Calculated properties

An In atom (bonded to 5 O; 3.35 Å from the defect) at an O vacancy holding two H (charge +2; as one H on metal and a hydroxyl; the missing O was bonded to 2 In and 1 Zn; nearest metals Zn at 1.8 Å, In at 2.2 Å, In at 2.5 Å, In at 3.4 Å and In at 3.4 Å) in amorphous InZnO_x (In/Zn = 5/1) was studied in r2SCAN meta-GGA (remark: such values missed their lab check, which had only other elements; a learned potential made the glass), where its C_Q (e²qQ/h) of ¹¹⁵In equals 310 MHz and its EFG asymmetry parameter η equals 0.11.
Within r2SCAN meta-GGA, an In atom (bonded to 6 O at 2.12 to 2.52 Å) in amorphous InZnO_x (In/Zn = 2/1) (pristine, quenched model 8) (remark: such values missed their lab check, which had only other elements; a learned potential made the glass; the sign means little, as η is near 1) is found to have a C_Q (e²qQ/h) of ¹¹⁵In of 108 MHz and an EFG asymmetry parameter η of 0.95.